DFT results

monoclinic K2TlInBr4 in P2/m by MACE-MPA-0 (machine-learned potential) => E_f -1.40 eV atom⁻¹
rhombohedral In3Al2P4Sb in R3m by PBEsol => E_f -0.23 eV atom⁻¹
tetragonal Ag2Ni5 in I4/mmm by MACE-MPA-0 (machine-learned potential) => E_f 0.13 eV atom⁻¹
orthorhombic Be2HgSSe2 in Cmc21 by vdW-DF3-opt2 => E_f -0.67 eV atom⁻¹